Simulation summary

* NbFeBa$_2$O$_6$ (Fm-3m): r2SCANh net magnetic moment 0.00 μB/atom